First-principles data

compound & system & functional & remark & lattice parameter a [Å] & unit-cell parameter b [Å] & unit-cell dimension along the c axis [Å] \\
\hline
Ti-alloyed polar Pca2₁ HfO$_2$ with Ti on 6.25% of cation sites & (001) growth plane, -2% biaxial strain, disorder represented by a single quasi-random Hf$_{30}$Ti$_2$O$_{64}$ supercell & r2SCAN+rVV10 & not checked against measurements & 5.118 & 4.899 & 5.094 \\